First-principles data

According to GGA-PBE, NiAs-type MnSe (space group P63/mmc) (+2% biaxial strain in the (0001) plane) has a lowest zone-center optical phonon frequency (negative if imaginary) of 71.94 cm^-1. At the PET-OMat-S (machine-learned potential) level, FeCo2Pt4 (space group R-3m) shows a lowest zone-center optical phonon frequency (negative if imaginary) of 38.74 cm^-1. According to GGA-PBEsol, ordered Sn₀.₃₇₅Ge₀.₃₇₅Si₀.₂₅ (space group Pmm2) has a lowest zone-center optical phonon frequency (negative if imaginary) of 39.64 cm^-1. At the GFN1-xTB (tight binding) level, ordered Si₀.₅Sn₀.₅ (space group Pmma) ((100) in-plane biaxial strain of -3.6%) shows a lowest zone-center optical phonon frequency (negative if imaginary) of -82.03 cm^-1. According to LDA, ordered In₀.₇₅Ga₀.₂₅Se₀.₇₅S₀.₂₅ (space group P3m1) has a lowest zone-center optical phonon frequency (negative if imaginary) of 19.30 cm^-1. According to GGA-PBE, WTi (space group Cmmm) (sheared by +1.2% between the [010] and [100] axes) has a lowest zone-center optical phonon frequency (negative if imaginary) of 145.5 cm^-1. According to GGA-PBEsol, fluorite-type CuAl₂ (space group Fm3̄m) has a lowest zone-center optical phonon frequency (negative if imaginary) of 264.8 cm^-1. At the LDA level, ordered Sn₀.₅Ge₀.₂₅Si₀.₂₅ (space group P3m1) shows a lowest zone-center optical phonon frequency (negative if imaginary) of 45.31 cm^-1. At the CHGNet 0.3.0 (machine-learned potential) level, Sc3AlN4 (space group Cmmm) (+1% uniaxial strain along [001]) shows a lowest zone-center optical phonon frequency (negative if imaginary) of -118.1 cm^-1. According to GGA-PBEsol, MgZn5O6 (space group R3) has a lowest zone-center optical phonon frequency (negative if imaginary) of 93.84 cm^-1. At the GFN1-xTB (tight binding) level, ordered W₀.₅Mo₀.₅SSe (space group P6̄m2) (under 2 GPa pressure) shows a lowest zone-center optical phonon frequency (negative if imaginary) of 30.72 cm^-1. According to PBE+rVV10L, hcp Ru (space group P63/mmc) has a lowest zone-center optical phonon frequency (negative if imaginary) of 197.1 cm^-1.